First-principles data

crystal	space group	case	method	remark	result
aluminum ruthenium oxide (AlRuO4)	P21/c, monoclinic	-	DFT-r2SCAN	-	shear modulus 116 GPa; E 300 GPa
Dy4Ni3Ir	Pmm2	(001) surface	the study of adsorption in the RPA (on RPBE's orbitals and structures)	-	E_top − E_other for CO (RPA, most favorable other site) 0.27 eV
nickel platinum germanide (NiPtGe2)	P21/m, monoclinic	-	DFT-r2SCAN	-	formation energy from the elements -0.38 eV/atom
(101)-oriented melilite-type Sr2MgGe2O7 surface	-	-	DFT-r2SCAN	-	ionization potential 5.64 eV
MgGeTeO6	P-31c, trigonal	-	derived from HSE06, and from the study of self-trapping (r2SCAN, with the carrier's self-interaction removed), with any spin-orbit correction	-	calculated Eg (incl. any SOC shift) − small electron polaron level depth 3.22 eV
mercury zinc telluride (HgZn2Te3)	Cmc21, orthorhombic	-	r2SCAN+rVV10	-	V/N 30.2 Å³/atom
delta′-Ti2N	I41/amd	-	DFT-r2SCAN	−2.70 eV on another face	meta-GGA (r2SCAN) adsorption energy for *Cl -2.96 eV
Ca2GaSbN4	Pmn21, orthorhombic	-	DFT-HSE06	-	calculated lowest direct bandgap 2.23 eV; calculated band gap in the presence of spin-orbit coupling 2.16 eV; crystal density 4.46 g/cc; energy relative to competing phases 198 meV/atom
β-InSe	P63/mmc	interstitial Zn	the study of a defect (r2SCAN+rVV10, against HSE06's band edges)	-	defect formation energy E_f (EF at midgap, most favorable chemical potentials) 1.36 eV; formation energy of the interstitial with the Fermi level at midgap, referenced to the pure element 1.01 eV
(221)-oriented luzonite-type In0.25Ga0.75N surface	-	-	DFT-r2SCAN	may be polar	γ_surf 2.29 J/m²
aluminum telluride (Al2Te5)	I4/m, tetragonal	elements: metals	r2SCAN+rVV10	-	lowest E_f (antisite pair) 3.13 eV
molybdenum germanide (MoGe)	P213, cubic	-	DFT-r2SCAN	-	formation energy from the elements -0.07 eV/atom